{"compound": "interstitial Pt atom in amorphous hydrogenated silicon carbonitride, a-SiCN:H, containing 39 at.% H", "system": "charge +3, mean over cells' lowest sites", "method": "r2SCAN meta-GGA", "remark": "this method missed its lab check; the glass is a bond-switching model; charge or spin leaves the guest in some cells", "distance from Pt to its nearest atom [Å]": 1.87}